Simulation summary

formula	theory	remark	result
a single Cu adatom on bare TiN(100)	transition-state theory on r2SCAN+rVV10	this method missed its lab check on barriers; the program warned about an electronic state; only a scale, as the barrier is under 3 kT	k_hop per path along the easiest direction (T = 25 °C) 3e+11 s⁻¹; k_hop per path along the easiest direction (T = 100 °C) 4.3e+11 s⁻¹; k_hop per path along the easiest direction (T = 250 °C) 6.5e+11 s⁻¹; k_hop per path along the easiest direction (T = 400 °C) 8.1e+11 s⁻¹
single Ru adatom on the Co(0001) surface alloy with 25 at.% W in the outermost layer	transition-state theory on r2SCAN+rVV10 with RPBE's prefactor	not checked against measurements; functionals disagree on its spin; the added element's arrangement is assumed	k_hop per path along the easiest direction (T = 25 °C) 1.9e+10 s⁻¹; k_hop per path along the easiest direction (T = 100 °C) 5.2e+10 s⁻¹